Task: estimate the DFT (LDA) result for a (001)-oriented film of aluminum (approx. thickness 10 Å, Ag instead of the outermost Al).
Answer: work function φ 4.65 eV

Task: estimate the DFT-r2SCAN result for the (001) surface of rock-salt magnesia (film thickness 12.6 Å).
Answer: EA 1.15 eV
Experiment gives MgO (Fm-3m) an electron affinity of 1 eV.

Task: estimate the TPSS result for a sheet of 3R-MoSe2 [R3m] (2 layers) (remark: doubtful).
Answer: ionization potential (IP) 5.09 eV

Q: What does DFT-PBE give for Co1 Ni1 Si3 Ti1 [R3m] (biaxially strained by -1% in the ordered crystal's own (0001) plane) (remark: doubtful)?
A: The N(E) within ~0.4 eV of EF is 0.406 states/eV per atom.

Task: estimate the DFT-PBE result for the (100) surface of hafnium germanate [Cmmm] (film thickness 12.9 Å).
Answer: EA 6.45 eV

Task: estimate the MS2 result for NbSnS2 [P63/mmc] (remark: doubtful).
Answer: N(E) within ~0.4 eV of EF 0.348 states/eV per atom

Task: estimate the DFT-r2SCAN result for a neutral titanium-on-molybdenum antisite in Hf1 Mo2 Si4 Ti1 [C2/m] (supercell size: 32 atoms).
Answer: N(E) within ~0.4 eV of EF 0.380 states/eV per atom

Task: estimate the HSE06@PBE result for the (112̄0) surface of Cd2 S1 Se1 [P3m1] (film thickness 8.4 Å).
Answer: theoretical Eg^dir 2.574 eV

Q: What does DFT-r2SCAN give for Ga2TeSe [P3m1] (remark: doubtful: it includes the strain energy of another functional's geometry)?
A: The ΔHf is -0.54 eV atom⁻¹.

Task: estimate the PBE+D3 result for a phosphorus atom occupying an arsenic lattice site in CuPt-ordered Ga₂AsSb (1/7 substitution) (remark: doubtful: it includes the strain energy of another functional's geometry).
Answer: substitution energy E_sub 0.02 eV

Task: estimate the DFT-PBEsol result for Ag1 Br1 Cl1 Cu1 [P3m1] (remark: without LO-TO splitting).
Answer: top zone-centre optical mode 242 1/cm

Q: What does RPBE give for the (112̄0) surface of Mg5 S4 Te1 [R3̄m] (film thickness 3.8 Å)?
A: The ionization potential (IP) is 4.98 eV.

Q: What does WC give for a (100)-oriented film of yttrium(III) oxide (approx. thickness 11 Å, S instead of the outermost O)?
A: The EA is 3.13 eV.

Q: What does DFT (LDA) give for the (111) surface of Pt3 V1 [Pm3̄m] (film thickness 6.8 Å)?
A: The work function φ is 5.60 eV.

Task: estimate the DFT-PBE result for a neutral O vacancy in PbSiO3 [Pm-3m] (40-atom cell, from the pure elements) (remark: doubtful: it includes the strain energy of another functional's geometry).
Answer: energy of formation 4.90 eV

Q: What does DFT-PBE give for the (010) surface of CoNiF4 [Cmmm] (13.3 Å film)?
A: The E_surf is 0.46 J m-2.

Q: What does DFT-PBE give for Mo2 Si6 Ti1 [C222]?
A: The N(E) within ~0.2 eV of EF is 0.386 states/eV per atom.

Task: estimate the DFT-PBEsol result for Al4 Ta1 Ti1 [Amm2].
Answer: volume per atom 15.6 Å3/atom

Q: What does DFT-r2SCAN give for the (111) surface of L12-ordered Fe₃Pt (film thickness 8.6 Å)?
A: The work function φ is 4.94 eV.

Task: estimate the r2SCAN+D3(BJ) result for delta′-niobium mononitride.
Answer: ΔHf -1.38 eV atom⁻¹
Experimentally, NbN (ε, hexagonal, P63/mmc) has a formation enthalpy of -234 kJ/mol.

Task: estimate the BLYP result for the (11-20) surface of hexagonal WO3 [P6/mmm] (8.6 Å film).
Answer: E_surf 1.27 J m-2

Q: What does optB88-vdW give for a neutral Si-on-Ge antisite (site 3 of 4) in SiGe [Pm] (32-atom cell, Ge-rich) (remark: doubtful: it includes the strain energy of another functional's geometry)?
A: The energy of formation is -0.16 eV.

Q: What does DFT (LDA) give for a neutral N interstitial in VMoN2 [P-6m2] (32-atom cell, from the pure elements) (remark: doubtful: it includes the strain energy of another functional's geometry)?
A: The energy of formation is 2.28 eV.

Q: What does DFT (LDA) give for In4AlP3As2 [R3m]?
A: The lowest optical phonon frequency at Γ (imaginary shown as negative) is 34.59 1/cm.